First-principles data

According to MACE-MPA-0 (machine-learned potential), VGe₂ (vanadium digermanide) (space group P6₂22, #180) has a formation energy of -0.16 eV/atom. At the LDA level, NaCsPo (space group P4/nmm, #129) shows a formation energy of -1.02 eV/atom. At the r2SCAN level, Zn₃Pt₄Sc₂ (space group C2/m, #12) shows a formation energy of -0.92 eV/atom. At the r2SCAN level, RhRuNbSc (space group F-43m, #216) shows a formation energy of -0.60 eV/atom.